Crystal, Case, Method, Remark, NQCC C_Q for ¹⁷O [MHz]
amorphous InGaZnO4 of low density (5.53 g/cm³), "O atom (bonded to 1 In, 2 Ga and 1 Zn at 1.83 to 2.46 Å), defect-free, quenched sample 6", HSE06 on r²SCAN geometries, such values missed their lab check; a learned potential made the glass, 4.63